{"formula": "Hf2TiO6(001)", "sg": "P42/mnm", "case": "9.4 Å film", "xc": "DFT (r2SCAN)", "ionisation energy [eV]": 5.5}